With r2SCAN, we obtain for orthorhombic Pd₃Ca₂Si₅ (Ibam) a Drude plasma energy ħΩ_p of 3.51 eV, a Fermi velocity v_F (rms) of 5.16 ×10⁵ m/s, a product of resistivity and mean free path of 22.2 ×10⁻¹⁶ Ω m², a minimum plasma frequency of 2.96 eV, a maximum Drude plasma frequency of 3.76 eV and a resistivity × MFP along the best axis of 19.6 ×10⁻¹⁶ Ω m².
With r2SCAN, we obtain for Sc4Zr5 (I4/mmm) a Drude plasma energy ħΩ_p of 2.93 eV, a Fermi velocity v_F (rms) of 2.35 ×10⁵ m/s, a product of resistivity and mean free path of 15.0 ×10⁻¹⁶ Ω m², a minimum plasma frequency of 2.66 eV, a maximum Drude plasma frequency of 3.05 eV and a resistivity × MFP along the best axis of 14.5 ×10⁻¹⁶ Ω m².
Calculations on Ba2AgZrS5 (Cmc21) with r2SCAN+rVV10 yield a Drude plasma energy ħΩ_p of 1.42 eV, a Fermi velocity v_F (rms) of 2.50 ×10⁵ m/s, a product of resistivity and mean free path of 63.3 ×10⁻¹⁶ Ω m², a minimum plasma frequency of 0.32 eV, a maximum Drude plasma frequency of 2.08 eV and a resistivity × MFP along the best axis of 31.1 ×10⁻¹⁶ Ω m².
Calculations on LaRhAgGa2 (P4/nmm) with r2SCAN yield a Drude plasma energy ħΩ_p of 4.37 eV, a Fermi velocity v_F (rms) of 5.36 ×10⁵ m/s, a product of resistivity and mean free path of 15.6 ×10⁻¹⁶ Ω m², a minimum plasma frequency of 3.81 eV, a maximum Drude plasma frequency of 4.62 eV and a resistivity × MFP along the best axis of 14.3 ×10⁻¹⁶ Ω m².
Calculations on monoclinic Ga₂Cu₄La₃ (C2/m) with r2SCAN yield a Drude plasma energy ħΩ_p of 3.23 eV, a Fermi velocity v_F (rms) of 3.41 ×10⁵ m/s, a product of resistivity and mean free path of 18.3 ×10⁻¹⁶ Ω m², a minimum plasma frequency of 2.58 eV, a maximum Drude plasma frequency of 3.63 eV and a resistivity × MFP along the best axis of 15.2 ×10⁻¹⁶ Ω m².
Calculations on orthorhombic PtNb₅ (Cmmm) with r2SCAN yield a Drude plasma energy ħΩ_p of 4.33 eV, a Fermi velocity v_F (rms) of 3.94 ×10⁵ m/s, a product of resistivity and mean free path of 12.1 ×10⁻¹⁶ Ω m², a minimum plasma frequency of 3.99 eV, a maximum Drude plasma frequency of 4.83 eV and a resistivity × MFP along the best axis of 9.83 ×10⁻¹⁶ Ω m².
Calculations on cubic NiCoP (F4̄3m) with r2SCAN yield a Drude plasma energy ħΩ_p of 4.74 eV, a Fermi velocity v_F (rms) of 4.90 ×10⁵ m/s and a product of resistivity and mean free path of 11.7 ×10⁻¹⁶ Ω m².
Calculations on tetragonal Cu₆PdRh (P4/mmm) with r2SCAN yield a Drude plasma energy ħΩ_p of 5.26 eV, a Fermi velocity v_F (rms) of 4.56 ×10⁵ m/s, a product of resistivity and mean free path of 9.36 ×10⁻¹⁶ Ω m², a minimum plasma frequency of 5.23 eV, a maximum Drude plasma frequency of 5.33 eV and a resistivity × MFP along the best axis of 8.93 ×10⁻¹⁶ Ω m².
Calculations on Mg3Pt4Al (P4/mmm) with r2SCAN yield a Drude plasma energy ħΩ_p of 6.02 eV, a Fermi velocity v_F (rms) of 8.57 ×10⁵ m/s, a product of resistivity and mean free path of 13.6 ×10⁻¹⁶ Ω m², a minimum plasma frequency of 5.99 eV, a maximum Drude plasma frequency of 6.10 eV and a resistivity × MFP along the best axis of 13.0 ×10⁻¹⁶ Ω m².
Calculations on Ti2Be17 (R-3m) with r2SCAN yield a Drude plasma energy ħΩ_p of 3.88 eV, a Fermi velocity v_F (rms) of 5.16 ×10⁵ m/s, a product of resistivity and mean free path of 17.7 ×10⁻¹⁶ Ω m², a minimum plasma frequency of 3.82 eV, a maximum Drude plasma frequency of 3.91 eV and a resistivity × MFP along the best axis of 17.3 ×10⁻¹⁶ Ω m².
Calculations on rhombohedral Hf₂AsS₂ (R3̄m) with r2SCAN+rVV10 yield a Drude plasma energy ħΩ_p of 3.51 eV, a Fermi velocity v_F (rms) of 5.67 ×10⁵ m/s, a product of resistivity and mean free path of 23.1 ×10⁻¹⁶ Ω m², a minimum plasma frequency of 0.82 eV, a maximum Drude plasma frequency of 4.26 eV and a resistivity × MFP along the best axis of 15.7 ×10⁻¹⁶ Ω m².
Calculations on cubic BiMg₇ (Fm3̄m) with r2SCAN yield a Drude plasma energy ħΩ_p of 5.83 eV, a Fermi velocity v_F (rms) of 8.79 ×10⁵ m/s and a product of resistivity and mean free path of 13.5 ×10⁻¹⁶ Ω m².
Calculations on Ca2Pd5Ga4 (Fmmm) with r2SCAN yield a Drude plasma energy ħΩ_p of 3.66 eV, a Fermi velocity v_F (rms) of 4.87 ×10⁵ m/s, a product of resistivity and mean free path of 20.3 ×10⁻¹⁶ Ω m², a minimum plasma frequency of 2.83 eV, a maximum Drude plasma frequency of 4.90 eV and a resistivity × MFP along the best axis of 12.6 ×10⁻¹⁶ Ω m².
With r2SCAN, we obtain for tetragonal AlAgY₂ (P4/mmm) a Drude plasma energy ħΩ_p of 4.18 eV, a Fermi velocity v_F (rms) of 4.67 ×10⁵ m/s, a product of resistivity and mean free path of 13.9 ×10⁻¹⁶ Ω m², a minimum plasma frequency of 4.08 eV, a maximum Drude plasma frequency of 4.22 eV and a resistivity × MFP along the best axis of 13.5 ×10⁻¹⁶ Ω m².
Calculations on triclinic PdTi₆N (P1̄) with r2SCAN yield a Drude plasma energy ħΩ_p of 2.31 eV, a Fermi velocity v_F (rms) of 1.93 ×10⁵ m/s, a product of resistivity and mean free path of 19.3 ×10⁻¹⁶ Ω m², a minimum plasma frequency of 1.92 eV, a maximum Drude plasma frequency of 2.62 eV and a resistivity × MFP along the best axis of 15.2 ×10⁻¹⁶ Ω m².
Calculations on orthorhombic RhRu₃ (Pmm2) with r2SCAN yield a Drude plasma energy ħΩ_p of 7.51 eV, a Fermi velocity v_F (rms) of 5.83 ×10⁵ m/s, a product of resistivity and mean free path of 5.37 ×10⁻¹⁶ Ω m², a minimum plasma frequency of 7.28 eV, a maximum Drude plasma frequency of 7.85 eV and a resistivity × MFP along the best axis of 5.00 ×10⁻¹⁶ Ω m².